Simulation summary

## InNi$_2$Y$_2$ (P4/mbm, No. 127), (201) surface, non-spin-polarized
r2SCAN results
work function: 3.53 eV

## PtSeSn (P2$_1$3, No. 198)
r2SCAN+rVV10 results
density: 10.47 g/cm³
energy above competing phases: 8 meV/atom
cohesive energy: 4.74 eV/atom

## In$_2$LaPd (Cmcm, No. 63), (010) surface
r2SCAN results
surface energy: 0.84 J/m²

## cubic indium(III) oxide, gap: HSE06, wavelength: 589, thickness: 500
r2SCAN results
calculated Kane energy of the transition across the least direct gap: 0.00 eV

## Ni3Ir2 (C2/m)
r2SCAN results
formation energy: 0.01 eV per atom

## cobalt gallate (CoGa$_2$O$_4$) (Fd$\bar{3}$m, No. 227), gap: HSE06, wavelength: 589, thickness: 500
r2SCAN with independent particles and HSE06's gap, where absorption reaches 1 per μm results
remark: by direct transitions alone, 0.49 eV above the indirect gap
photon energy at which absorption reaches 1 per μm: 4.06 eV

## CuNi$_9$O$_{10}$ (P$\bar{1}$, No. 2)
r2SCAN+U results
remark: the magnetic order is undecided
net magnetic moment: 0.05 μB per atom

## O$_7$SiV$_2$ (Pa$\bar{3}$, No. 205), N at an interstitial site
r2SCAN results
remark: with one O atom pushed out of its site, with the framework broken
binding energy of one added N atom: -3.09 eV